Computed values

According to MACE-MPA-0 (machine-learned potential), BaCaTi$_{2}$O$_{6}$ (#63) has a lowest zone-center optical phonon frequency (negative if imaginary) of -169.4 1/cm. At the SevenNet-0+D3(BJ) (machine-learned potential) level, In2Ga2SSe3 (P3m1) (-2% uniaxial strain along [11-20]) shows a lowest zone-center optical phonon frequency (negative if imaginary) of 15.93 1/cm. At the PBEsol level, ZnSiN2 (P3m1) (+1% uniaxial strain along [0001], other dimensions held) shows a lowest zone-center optical phonon frequency (negative if imaginary) of 163.4 1/cm. At the MACE-MPA-0+D3(BJ) (machine-learned potential) level, ScIn$_{3}$N$_{4}$ (#221) (under biaxial strain of -4.5% in the (001) plane, other dimensions fixed) shows a lowest zone-center optical phonon frequency (negative if imaginary) of 103.2 1/cm. According to SevenNet-0 (machine-learned potential), CuMgO2 (Pm) has a lowest zone-center optical phonon frequency (negative if imaginary) of 35.30 1/cm. According to PBEsol, rutile HfO$_{2}$ (#136) (+3.6% strain along [100], no Poisson relaxation) has a lowest zone-center optical phonon frequency (negative if imaginary) of 94.96 1/cm and an ε$_{∞}$ (isotropic average) of 4.713. When unstrained HfO2 (phase not stated) is measured, the electronic permittivity is 4 (refractive index squared). According to SevenNet-l3i5 (machine-learned potential), ScYSi$_{2}$O$_{7}$ (#5) has a lowest zone-center optical phonon frequency (negative if imaginary) of 122.0 1/cm. At the rVV10 level, trigonal Te shows a lowest zone-center optical phonon frequency (negative if imaginary) of 78.89 1/cm. At the PBEsol level, MgGa$_{2}$GeN$_{4}$ (#25) ((001) biaxial strain, ε = +2%) shows a lowest zone-center optical phonon frequency (negative if imaginary) of 146.2 1/cm. According to PBE, CoAgZn$_{2}$ (#123) has a lowest zone-center optical phonon frequency (negative if imaginary) of 90.63 1/cm. At the PET-MAD-S 1.6 (machine-learned potential) level, SrMg$_{2}$Tl (#123) (remark: doubtful: it relaxed to a cell whose proportions differ from the given one's by over 8%) shows a lowest zone-center optical phonon frequency (negative if imaginary) of 75.62 1/cm. At the PBE+D3(BJ) level, AuI (#138) shows a lowest zone-center optical phonon frequency (negative if imaginary) of 18.63 1/cm, an ε$_{∞}$ (isotropic average) of 7.612 and a directionally averaged long-wavelength refractive index of 2.759. According to PW91, CuZnS$_{2}$ (#12) has a lowest zone-center optical phonon frequency (negative if imaginary) of 65.54 1/cm. According to MACE-MPA-0 (machine-learned potential), Co$_{3}$Ni$_{3}$GeSi$_{2}$ (#6) has a lowest zone-center optical phonon frequency (negative if imaginary) of 98.56 1/cm. At the LDA level, SbAsP$_{2}$ (#1) shows a lowest zone-center optical phonon frequency (negative if imaginary) of 88.11 1/cm. According to r2SCAN, AuIn (#123) (uniaxial strain ε = +3% along [001]) has a lowest zone-center optical phonon frequency (negative if imaginary) of 49.75 1/cm. According to MACE-MPA-0 (machine-learned potential), CoFeB (#46) has a lowest zone-center optical phonon frequency (negative if imaginary) of 149.1 1/cm. At the r2SCAN level, TaNbAs$_{2}$ (#44) ((001) biaxial strain, ε = +0.5%) shows a lowest zone-center optical phonon frequency (negative if imaginary) of 131.1 1/cm. According to MACE-MPA-0 (machine-learned potential), HfNb$_{5}$N$_{6}$ (#162) has a lowest zone-center optical phonon frequency (negative if imaginary) of 121.0 1/cm. At the PBE level, NbC (#194) shows a lowest zone-center optical phonon frequency (negative if imaginary) of 75.54 1/cm. At the SevenNet-0 (machine-learned potential) level, FeRhPdNi (#47) (remark: doubtful: it relaxed to a cell whose proportions differ from the given one's by over 8%) shows a lowest zone-center optical phonon frequency (negative if imaginary) of 105.8 1/cm. At the r2SCAN level, InGaS$_{3}$ (#161) ((0001) biaxial strain, ε = -3%) shows a lowest zone-center optical phonon frequency (negative if imaginary) of 65.25 1/cm. At the SevenNet-0 (machine-learned potential) level, epsilon-FeSi (-4.5% strain along [111], no Poisson relaxation) shows a lowest zone-center optical phonon frequency (negative if imaginary) of 124.1 1/cm. At the SevenNet-l3i5 (machine-learned potential) level, V$_{3}$Mn$_{3}$Sn$_{2}$ (#38) shows a lowest zone-center optical phonon frequency (negative if imaginary) of 80.63 1/cm. According to PBEsol, Bi$_{3}$Sb$_{5}$ (#160) has a lowest zone-center optical phonon frequency (negative if imaginary) of 32.85 1/cm. At the PBE level, SrPd$_{2}$As$_{2}$ (#123) shows a lowest zone-center optical phonon frequency (negative if imaginary) of 86.18 1/cm. According to MACE-MPA-0 (machine-learned potential), MgZn$_{3}$O$_{4}$ (#8) ((100) biaxial strain, ε = -1.2%) has a lowest zone-center optical phonon frequency (negative if imaginary) of 99.55 1/cm. At the PBEsol level, hexagonal delafossite ScCuO$_{2}$ (under biaxial strain of +2.4% in the (10$\bar{1}$0) plane, other dimensions fixed) shows a lowest zone-center optical phonon frequency (negative if imaginary) of 63.53 1/cm. According to PET-MAD-S 1.6 (machine-learned potential), NbSiC$_{2}$ (#160) has a lowest zone-center optical phonon frequency (negative if imaginary) of 173.3 1/cm. At the SevenNet-l3i5 (machine-learned potential) level, ZnIn$_{2}$SiO$_{6}$ (#148) shows a lowest zone-center optical phonon frequency (negative if imaginary) of 110.7 1/cm. At the PBE level, AlB2-type YB$_{2}$ ((0001) biaxial strain, ε = +2.4%) shows a lowest zone-center optical phonon frequency (negative if imaginary) of 337.7 1/cm. At the PBEsol level, a sheet of BiSbSe3 (+2.25% biaxial strain in its plane) shows a lowest zone-center optical phonon frequency (negative if imaginary) of 45.49 1/cm.